{"formula": "wurtzite GaN", "sg": "P63mc", "case": "Li on Ga's site next to Sc on Ga's site, charge 0, spin 1, about Cs symmetry, nucleus: Ga with 4 N at 1.89 to 1.97 Å, 3.29 Å from the atom with the most spin, mean of 2 alike", "xc": "HSE", "remark": "the isotropic part lacks core polarization", "smallest-magnitude principal value of the ⁶⁹Ga hyperfine tensor [MHz]": -7.62, "⁶⁹Ga A-tensor eigenvalue of intermediate magnitude [MHz]": -8.47, "⁶⁹Ga principal hyperfine coupling constant (largest in magnitude) [MHz]": -8.98}
{"formula": "beta-Ga2O3", "case": "Ga-site vacancy paired with In on the Ga site, charge -2, spin 1/2, on the Ga site with 4 O at a mean 1.84 Å and the Ga site with 6 O at a mean 2.00 Å, about Cs symmetry, nucleus: Ga with 4 O at 1.83 to 1.87 Å, 3.23 Å from the atom with the most spin, mean of 2 alike", "xc": "HSE", "remark": "the isotropic part lacks core polarization", "smallest-magnitude principal value of the ⁶⁹Ga hyperfine tensor [MHz]": -2.33, "⁶⁹Ga A-tensor eigenvalue of intermediate magnitude [MHz]": -3.46, "⁶⁹Ga principal hyperfine coupling constant (largest in magnitude) [MHz]": -3.70}